Simulation summary

## reaction Ru(EtCp)2* → Ru(cyclo[C(CH2CH3)CCHCHCH])(EtCp)* + H* on Ru(10-15) precovered with 5.9 O per nm², cell cross-section 1.69 nm^2
r2SCAN+rVV10//rev-vdW-DF2 results
remark: the same calculation in rev-vdW-DF2 missed its lab check on clean surfaces' barriers; the layer rearranges into a higher form than its reference, and a lower one may exist; the search may have missed a lower arrangement of the layer; it binds differently on the clean surface
energy of the transition state less that on the clean surface, both relative to the gas: 1.47 eV

## cubic Y2O3, Al_Y-Zr_Y complex, charge -1, on the Y site with 6 O at 2.25 to 2.33 Å, atom: Zr with 6 O at 2.01 to 2.23 Å, part of the defect
PBEsol ΔSCF on r2SCAN geometries results
remark: such values missed their lab check, which had only other elements; less sure, as charge may have moved towards the hole
core-level Zr 3d binding-energy shift (relative to Zr on Y's site at charge +1): -0.89 eV